1. tetragonal lanthanum niobate: r2SCAN meta-GGA formation enthalpy -3.49 eV per atom
2. indium tin lead antimonide In₃Sn₂PbSb₃ (R3, No. 146): HSE06 hybrid DFT formation enthalpy 0.01 eV per atom
3. V₂Pd₅Rh intermetallic (I4/mmm, No. 139): DFT-LDA (remark: doubtful: it includes the strain energy of another functional's geometry) formation enthalpy -0.21 eV per atom
4. zinc aluminum tin antimonide ZnAl₂SnSb₄ (I4̄2m, No. 121): DFT (PBEsol) formation enthalpy -0.07 eV per atom
5. YAgOSe (P4/nmm): MS-PBEl formation enthalpy -1.96 eV per atom
6. LaNiGa intermetallic (C2/m, No. 12): r2SCAN+rVV10 formation enthalpy -0.54 eV per atom
7. cobalt nickel tungsten arsenide CoNiW₂As₄ (P3̄m1, No. 164): HSE06 hybrid DFT formation enthalpy -0.15 eV per atom
8. LaTi₂PdAu intermetallic (I4mm, No. 107): HSE06 hybrid DFT formation enthalpy -0.40 eV per atom
9. beryllium magnesium telluride BeMg₃Te₄ (I4̄2m, No. 121): r2SCAN meta-GGA formation enthalpy -0.88 eV per atom
10. In₂AlP₂Bi (P3̄m1, No. 164): PET-MAD-S 1.6 (machine-learned potential) formation enthalpy -0.14 eV per atom
11. MgSc₂Zr intermetallic (P4mm, No. 99): DFT-LDA formation enthalpy 0.01 eV per atom
12. ordered Zr₂Sn₀.₂₅Ge₀.₇₅ (I4mm, No. 107): PET-OMat-S (machine-learned potential) formation enthalpy -0.60 eV per atom
13. tin niobium gallium antimonide SnNb₂GaSb₂ (P4̄m2, No. 115): DFT (PBEsol) formation enthalpy -0.32 eV per atom
14. LuVO₄ (lutetium orthovanadate) (P2/c, No. 13): HSE06 hybrid DFT (remark: doubtful: it includes the strain energy of another functional's geometry) formation enthalpy -2.98 eV per atom
15. Hf2Au3Li (P4mm): HSE06 hybrid DFT (remark: doubtful: it includes the strain energy of another functional's geometry) formation enthalpy -0.40 eV per atom
16. SrSn₅ intermetallic (P6/mmm, No. 191): HSE06 hybrid DFT (remark: doubtful: it includes the strain energy of another functional's geometry) formation enthalpy -0.20 eV per atom
17. Cd2SiGePSbAs2 (P1): DFT-LDA (remark: doubtful: it includes the strain energy of another functional's geometry) formation enthalpy -0.03 eV per atom
18. ordered Sc₀.₂In₀.₆Ga₀.₂N (R3m, No. 160): PET-OMAD-S (machine-learned potential) formation enthalpy -0.43 eV per atom
19. radium cadmium arsenide RaCd₂As₂ (P3̄m1, No. 164): PET-MAD-S 1.6 (machine-learned potential) formation enthalpy -0.69 eV per atom
20. Si7Ge5P16 (P1): PET-MAD-S 1.6 (machine-learned potential) formation enthalpy 0.05 eV per atom
21. potassium gold sulfide KAuS₂ (Pmmm, No. 47): DFT-LDA formation enthalpy -0.64 eV per atom
22. lithium calcium bromide Li₂CaBr₄ (C2/m, No. 12): r2SCAN meta-GGA formation enthalpy -2.08 eV per atom
23. ordered RbGaSe₀.₅Te₁.₅ (C2, No. 5): SevenNet-l3i5 (machine-learned potential) formation enthalpy -0.75 eV per atom
24. MoNiAl2 (Fm-3m): HSE06 hybrid DFT formation enthalpy -0.23 eV per atom